Computed values

Compound  Symmetry  System  Theory  Remark  Result
Li2HfCl6  R-3  -  r2SCAN+D3(BJ)  without LO-TO splitting  highest phonon wavenumber at q = 0 (without LO–TO splitting) 332 cm^-1
La$_{2}$PdSn$_{3}$ intermetallic  No. 8  -  r2SCAN+SOC  -  V/N 26.7 Å³ per atom
Rb$_{2}$Li$_{2}$SeTe  No. 99  on the lattice of K2Li2SeTe  hybrid DFT (HSE06)  -  calculated minimum direct band gap 3.431 eV
thorium thallium indium fluoride ThTlInF$_{6}$  No. 174  +1.5% biaxial strain in the (0001) plane  DFT-PBEsol  -  energy relative to the unstrained structure 2.208 meV atom⁻¹; direction-averaged in-plane stress σ$_{ip}$ (positive for tension) 1.352 GPa